With HSE06+SOC, we obtain for hole transport in BiFO₂Zn (P4mm) a maximum S²σ/τ at room temperature of 12 ×10¹⁰ W/(m K² s), a maximum S²σ/τ at 600 K of 22 ×10¹⁰ W/(m K² s) and a maximum S²σ/τ at 900 K of 33 ×10¹⁰ W/(m K² s).

With r2SCAN+SOC, we obtain for hole transport in O3-NaO₂Sc a maximum S²σ/τ at room temperature of 30 ×10¹⁰ W/(m K² s), a maximum S²σ/τ at 600 K of 57 ×10¹⁰ W/(m K² s) and a maximum S²σ/τ at 900 K of 72 ×10¹⁰ W/(m K² s).

Calculations on CB electrons in ZrMo₂O₈ (zirconium molybdate) (Pmn2₁) with HSE06+SOC yield a maximum S²σ/τ at room temperature of 3.9 ×10¹⁰ W/(m K² s), a maximum S²σ/τ at 600 K of 9.1 ×10¹⁰ W/(m K² s) and a maximum S²σ/τ at 900 K of 14 ×10¹⁰ W/(m K² s).

With HSE06+SOC, we obtain for CB electrons in Au₂BaSSe₃Si (P1) a maximum S²σ/τ at room temperature of 2.8 ×10¹⁰ W/(m K² s), a maximum S²σ/τ at 600 K of 9.9 ×10¹⁰ W/(m K² s) and a maximum S²σ/τ at 900 K of 20 ×10¹⁰ W/(m K² s).

With r2SCAN+SOC, we obtain for hole transport in Au₃RbSe₂ (P3̄m1) a largest ratio of power factor to scattering time at room temperature with a thermopower of at least 100 μV/K in magnitude of 5.8 ×10¹⁰ W/(m K² s).

With r2SCAN+SOC, we obtain for holes in BaGaNbO5 (C2/c) a maximum S²σ/τ at room temperature of 12 ×10¹⁰ W/(m K² s), a maximum S²σ/τ at 600 K of 18 ×10¹⁰ W/(m K² s) and a maximum S²σ/τ at 900 K of 22 ×10¹⁰ W/(m K² s).

With r2SCAN+SOC, we obtain for hole transport in wurtzite indium(III) phosphide (P6₃mc) a maximum S²σ/τ at room temperature of 7.0 ×10¹⁰ W/(m K² s), a maximum S²σ/τ at 600 K of 24 ×10¹⁰ W/(m K² s) and a maximum S²σ/τ at 900 K of 47 ×10¹⁰ W/(m K² s).

With HSE06+SOC, we obtain for electrons in wurtzite InN (P63mc) a maximum S²σ/τ at room temperature of 0.99 ×10¹⁰ W/(m K² s), a maximum S²σ/τ at 600 K of 2.7 ×10¹⁰ W/(m K² s) and a maximum S²σ/τ at 900 K of 5.1 ×10¹⁰ W/(m K² s).

With HSE06+SOC, we obtain for electrons in GaPO4 (C2221) a maximum S²σ/τ at room temperature of 3.0 ×10¹⁰ W/(m K² s), a maximum S²σ/τ at 600 K of 8.3 ×10¹⁰ W/(m K² s) and a maximum S²σ/τ at 900 K of 15 ×10¹⁰ W/(m K² s).

Calculations on hole transport in BiCa₄SSb (I4mm) with r2SCAN+SOC (remark: The undoped crystal's own electrons and holes change the coefficient by 10 μV/K or more up to 10¹⁸ per cm³ at 900 K, and the second set's often at heavier doping and lower temperature too. Those values hang on the gap, and on giving electrons and holes the same relaxation time. r2SCAN usually makes a gap too narrow. HSE06 gives these bands a gap of 1.03 eV) yield a maximum S²σ/τ at room temperature of 3.0 ×10¹⁰ W/(m K² s), a maximum S²σ/τ at 600 K of 9.6 ×10¹⁰ W/(m K² s) and a maximum S²σ/τ at 900 K of 17 ×10¹⁰ W/(m K² s).

Calculations on hole transport in Ag₂BaCaP₂ (P3̄m1) with r2SCAN+SOC (remark: The undoped crystal's own electrons and holes change the coefficient by 10 μV/K or more up to 10¹⁹ per cm³ at 600 K and up to 10¹⁹ at 900 K, and the second set's often at heavier doping and lower temperature too. Those values hang on the gap, and on giving electrons and holes the same relaxation time. r2SCAN usually makes a gap too narrow. HSE06 gives these bands a gap of 0.56 eV) yield a maximum S²σ/τ at room temperature of 5.0 ×10¹⁰ W/(m K² s), a maximum S²σ/τ at 600 K of 14 ×10¹⁰ W/(m K² s) and a maximum S²σ/τ at 900 K of 24 ×10¹⁰ W/(m K² s).

With HSE06+SOC, we obtain for hole transport in Al₂AsBi (I4̄2d) a maximum S²σ/τ at room temperature of 5.5 ×10¹⁰ W/(m K² s), a maximum S²σ/τ at 600 K of 18 ×10¹⁰ W/(m K² s) and a maximum S²σ/τ at 900 K of 33 ×10¹⁰ W/(m K² s).

Calculations on electrons in Ge4Se3S (Pmn21) with HSE06+SOC yield a maximum S²σ/τ at room temperature of 15 ×10¹⁰ W/(m K² s), a maximum S²σ/τ at 600 K of 49 ×10¹⁰ W/(m K² s) and a maximum S²σ/τ at 900 K of 92 ×10¹⁰ W/(m K² s).

Calculations on electrons in BaBAsO5 (P3121) with HSE06+SOC yield a maximum S²σ/τ at room temperature of 3.0 ×10¹⁰ W/(m K² s), a maximum S²σ/τ at 600 K of 8.0 ×10¹⁰ W/(m K² s) and a maximum S²σ/τ at 900 K of 14 ×10¹⁰ W/(m K² s).

With r2SCAN+SOC, we obtain for CB electrons in AuP (Imma) (remark: The undoped crystal's own electrons and holes change the coefficient by 10 μV/K or more up to 10¹⁸ per cm³ at 900 K, and the second set's often at heavier doping and lower temperature too. Those values hang on the gap, and on giving electrons and holes the same relaxation time. r2SCAN usually makes a gap too narrow. HSE06 gives these bands a gap of 1.19 eV) a maximum S²σ/τ at room temperature of 5.2 ×10¹⁰ W/(m K² s), a maximum S²σ/τ at 600 K of 22 ×10¹⁰ W/(m K² s) and a maximum S²σ/τ at 900 K of 50 ×10¹⁰ W/(m K² s).

With r2SCAN+SOC, we obtain for CB electrons in Ge₂Ir₂Sr (I4/mmm) (remark: The undoped crystal's own electrons and holes change the coefficient by 10 μV/K or more up to 10²¹ per cm³ at 300 K, up to 10²¹ at 600 K and up to 10²¹ at 900 K, and the second set's often at heavier doping and lower temperature too. Those values hang on the overlap, and on giving electrons and holes the same relaxation time. HSE06 gives these bands no gap) a maximum S²σ/τ at room temperature of 0.0074 ×10¹⁰ W/(m K² s), a maximum S²σ/τ at 600 K of 0.059 ×10¹⁰ W/(m K² s) and a maximum S²σ/τ at 900 K of 0.19 ×10¹⁰ W/(m K² s).